Computed values

r2SCAN+rVV10 predicts that a neutral Mn-site vacancy (site 2 of 3) in Mn3WO6 (manganese tungsten oxide) [R3] (supercell size: 40 atoms) has a net spin moment of the cell of 17 μB and a largest spin moment on one atom of 4.356 μB.
HSE gives the (10-10) surface plane of GdLa2O3 (gadolinium lanthanum oxide) [P-3m1] (d_slab = 9.2 Å) (remark: doubtful: the result may have an error that comes from the set-up or the analysis) a largest spin moment on one atom of 6.997 μB.
GGA-PBEsol gives a Ga-on-Zn substitution (site 1 of 3) in HgSSeZn [Pm] (1 in every 6 substituted) a calculated gap between filled and empty levels of 0.000 eV.
r2SCAN+D3(BJ) gives CsAgO (cesium silver oxide) [I4/mmm] a formation energy of -0.87 eV/atom.